According to PBEsol on r2SCAN geometries, interstitial F (1.7 Å into the amorphous SiO2 from the electrode's outer plane; nearest its centre are F at 0.0 Å, Mo at 2.1 Å and Mo at 2.1 Å) in a stack of Mo(110)/amorphous SiO2/Mo(110) with an excess of 1.8 O atoms nm⁻² (remark: atoms' shifts narrowly missed their lab check; one small model of the interface; the stack has a lower, rebuilt form) has a mean defect-induced chemical shift of the molybdenum 3d binding energy (initial state, 2 atoms at 2.1 Å from the defect centre) of 0.29 eV, an initial-state O 1s BE with the defect minus that without it, for one atom 2.8 Å from the defect center of -0.02 eV, an initial-state Mo 3d BE with the defect minus that without it, for one atom 3.0 Å from the defect center of -0.05 eV, an initial-state O 1s BE with the defect minus that without it, for one atom 3.1 Å from the defect center of -0.01 eV, an initial-state O 1s BE with the defect minus that without it, for one atom 3.2 Å from the defect center of -0.01 eV and an initial-state O 1s BE with the defect minus that without it, for one atom 3.3 Å from the defect center of -0.05 eV.